| crystal | symmetry | system | theory | result |
|---|---|---|---|---|
| (111)-oriented Rh3Sc surface | Pm-3m | 4.5 Å thick | PET-OMat-S (machine-learned potential) | surface energy 1.7 J m-2 |
| Zn2CdSe3 | I-4m2 | neutral Zn_Cd, 30 atoms per supercell, pure elements as reference | PET-MAD-S 1.6 (machine-learned potential) | defect formation enthalpy ΔH_f -0.2 eV |
| In7Ni3 | Im-3m | neutral v_In (4-fold site), 40 atoms per supercell | r2SCAN+rVV10 | electronic density of states near the Fermi level (within about 0.4 eV) 0.355 states/eV per atom |
| AgAuPt2Sc4 | R-3m | neutral Pt_Au, 32 atoms per supercell, pure elements as reference | DFT-PBEsol | defect formation enthalpy ΔH_f -0.8 eV |